InAl3P4 (space group Cm), (010) facet, slab thickness = 5.9 Å | HISS | calculated band gap: 2.24 eV
ScBiSe3 (space group P21/m), (010) facet, slab thickness = 7.9 Å | hybrid DFT (HSE06) | calculated band gap: 2.14 eV
Ru3Ir2Co (space group P-3m1), (10-10) facet, slab thickness = 6.9 Å | DFT (r2SCAN) | calculated band gap: 0.00 eV
AsSe2 (space group C2/m) | optB88-vdW | calculated band gap: 0.58 eV
Ag2ZnSnS4 (space group I-42m) | hybrid DFT (HSE06) | calculated band gap: 1.44 eV
MgCdZnSe3 (space group P63mc), (10-10) facet, slab thickness = 10.8 Å | hybrid DFT (HSE06) | calculated band gap: 2.50 eV
Lu2Te3 (space group Fddd), (001) surface, 6.3 Å film | DFT-PBEsol | calculated band gap: 0.91 eV
AcOH (space group R-3m) | DFT (LDA) | calculated band gap: 2.99 eV